DFT results

With DFT-HSE06, we obtain for an O vacancy with 2 F atoms added near the interface between HfSiO4 and Si(001) (0.4 Å from the upper (001) face of Si, interface 1, into amorphous HfSiO4) (remark: one site in one model; shallow levels aren't counted) a stable charge q for EV ≤ EF ≤ EC of Si of 0.00 e.